crystal	space group	case	theory	remark	result
amorphous In-Ga-O with In:Ga = 2:1	-	metal with a share of the trapped electrons at an O vacancy (charge 0)	LAK on r2SCAN geometries	such values missed their lab check, which had only other elements; a learned potential made the glass; some sites may ionize in a larger cell; some sites aren't minima in HSE06; some sites include a lasting rearrangement of the glass	mean magnitude of the ¹¹⁵In quadrupolar coupling constant C_Q over the 19 sites coordinated by 5 O 186 MHz
monoclinic ZrO2	No. 14	N–Mg defect pair (NO–MgZr), charge +2, spin 1/2, on the O site with 3 Zr at a mean 2.09 Å, about C1 symmetry, nucleus: Zr with 7 O at 2.05 to 2.29 Å, 3.09 Å from the atom with the most spin	r2SCAN on HSE06 geometries	the isotropic part is numerically unsure by about 3 MHz; the isotropic part lacks core polarization; in a test radical the isotropic part was over 25% off the all-electron value	isotropic hyperfine parameter a for zirconium-91 -14.7 MHz
clean Ru(0001) surface	-	gain peak (mostly the symmetric C-H stretch of CH2 bonded to O and Ru) in the infrared difference spectrum (after less before, reacting groups only, field normal to the surface, 20 cm-1 line width) of the step OMe* → H2C=O* + H* (earlier: OMe is adsorbed alone), cell area 1.0 nm²	r2SCAN+rVV10	such values missed their lab check in r2SCAN+rVV10; the product may have lower forms	ν̃_harm 2961 cm⁻¹
Pca2₁ HfO2 with 6.25% Mg on cation sites, compensated by vacancies on 3.12% of O sites	-	(001) thin film, in-plane biaxial strain -2%, one Hf30Mg2O62 quasirandom supercell, homogeneous ferroelectric switching along the polar/spacer layer-exchange path	DFT-LDA	not checked against measurements	polarization switching barrier 57.5 meV per formula unit; energy of the polarization-reversed state with respect to the starting state, for a fixed dopant arrangement 50.2 meV per formula unit; half the switched polarization along c 48.5 μC/cm²
single Y interstitial in amorphous SiO2 containing one OH group for every six Si atoms	-	charge q = +2, E_F − E_VBM = E_g/2, mean of the per-cell minimum-energy sites	r²SCAN	not checked against measurements; the glass is a bond-switching model	solution energy referenced to bulk Y -0.90 eV; solution energy relative to a free Y atom -5.01 eV
Si2Cl6 adsorbed on the Si-terminated TaSi2(10-12) surface pre-covered by 15.7 F nm⁻²	-	surface cell area 1.53 nm²	RPBE//rev-vdW-DF2	the same calculation in rev-vdW-DF2 missed its lab check on clean surfaces; the surface itself rearranges; the layer rearranges into a lower form than its reference; the layer has a lower arrangement that the search missed; the search may have missed a lower arrangement of the layer; may include a further rebuilding of the surface	energy of adsorption (negative = exothermic) 0.21 eV; change in adsorption energy relative to the clean surface (positive = weaker binding) -0.20 eV
RuAl	No. 221	vacancy-mediated Ta diffusion, starting from an Ta_Ru–V_Ru pair, whose minimum-energy arrangement puts Ta on the Al sublattice	PBEsol on r2SCAN geometries	not checked against measurements; the host rearranges differently round the pair and the lone vacancy	solute–vacancy binding enthalpy at 0 K (positive when the pair is bound) 0.73 eV
reaction 4/3 ScSi(s) + SiCl4(g) → 4/3 ScCl3(s) + 7/3 Si(s)	-	-	rev-vdW-DF2	not checked against measurements	reaction energy without zero-point or thermal corrections -3.74 eV; Gibbs free energy of reaction at 200 °C and 1 bar partial pressure of each gas -2.86 eV; Gibbs free energy of reaction at 300 °C and 1 bar partial pressure of each gas -2.69 eV; Gibbs free energy of reaction at 400 °C and 1 bar partial pressure of each gas -2.53 eV
amorphous In-Zn-O with In:Zn = 1:2	-	O atom (bonded to 2 In and 2 Zn; 3.19 Å from the defect) at interstitial H (charge -1; as a hydroxyl; nearest metals Zn at 2.5 Å, In at 2.8 Å, Zn at 2.9 Å, Zn at 3.1 Å and In at 3.1 Å)	r²SCAN	such values missed their lab check; a learned potential made the glass; it may ionize in a larger cell; metals trap two of the electrons, and in HSE06 such forms are almost never as stable as charge +1	¹⁷O quadrupolar coupling constant C_Q 2.18 MHz; asymmetry η_Q of the quadrupole coupling tensor 0.76
alpha-Al2O3	-	Ga–C defect pair (GaAl–CAl), charge +3, spin 1, about C1 symmetry, nucleus: C with 3 O at 1.29 to 1.30 Å, part of the defect, 2.85 Å from the atom with the most spin	r2SCAN on HSE06 geometries	in a test radical the isotropic part was over 25% off the all-electron value	isotropic ¹³C hyperfine coupling constant 0.03 MHz; axial component b of the carbon-13 hyperfine tensor (A∥ = a + 2b) 0.51 MHz
HfO2:(Ba,Mo) in the polar Pca2₁ phase, on 3.12% and 3.12% of cation sites respectively	-	0 GPa, Hf30BaMoO64 quasirandom supercell, single configuration	DFT-LDA	-	mean strain-clamped static permittivity, electronic plus ionic 23.4; ε_11^S (static, a = long axis) 21.1; static dielectric constant along b at fixed strain 26.0; polar-axis (c) static dielectric constant, strain-clamped 23.2
Si2CN4	Aea2	Sb on C's site	DD-RSH-CAM	the carriers may be the host's own; a charge may not be stable; this method missed its lab check	(+1/0) level relative to the valence band maximum 1.58 eV; (+1/0) level's depth below the conduction band minimum 5.88 eV; (-1/-3) level relative to the valence band maximum 6.04 eV; (-1/-3) level's depth below the conduction band minimum 1.42 eV